Simulation summary

## CuAl (10-1) (C2/m) covered by Sr₃SnO (100) (Pm-3m), fit 4
r2SCAN+rVV10 results
work of separation per unit area: 1.78 J/m²
shortest interfacial contact distance: 1.82 Å
contact potential difference: -1.41 eV

## I41/amd Sn(100) on P42/mnm TaO2(101), fit 3
r2SCAN+rVV10 results
work of separation per unit area: 1.14 J/m²
shortest interfacial contact distance: 2.92 Å
contact potential difference: 0.892 eV

## ZrO₂ (110) (P2₁/c) covered by Ag (100) (Fm-3m)
r2SCAN+rVV10 results
remark: this method failed a lab check: work of separation
work of separation per unit area: 0.930 J/m²

## Ca₃VN₃ (100) (Cmcm) covered by CaMoO₄ (001) (I4₁/a)
r2SCAN+rVV10 results
work of separation per unit area: 0.663 J/m²
shortest interfacial contact distance: 2.43 Å
interface dipole barrier: 1.76 eV

## I-43d Cu15Si4(110) on C2/c CaAl4O7(11-1)
r2SCAN+rVV10 results
remark: this method failed a lab check: work of separation
work of separation per unit area: 1.41 J/m²

## W (100) (Im-3m) covered by ScNi₂ (100) (Fd-3m), fit 3
r2SCAN+rVV10 results
work of separation per unit area: 5.22 J/m²
shortest interfacial contact distance: 2.40 Å
contact potential difference: -0.0543 eV

## Ni₃Si (110) (Pm-3m) covered by NbB₂ (10-11) (P6/mmm)
r2SCAN+rVV10 results
work of separation per unit area: 4.32 J/m²
shortest interfacial contact distance: 1.96 Å
contact potential difference: -0.0596 eV

## SrWO₄ (001) (I4₁/a) covered by Sb₂Se₃ (100) (Pnma)
r2SCAN+rVV10 results
work of separation per unit area: 0.272 J/m²
shortest interfacial contact distance: 2.90 Å
interface dipole barrier: -0.0751 eV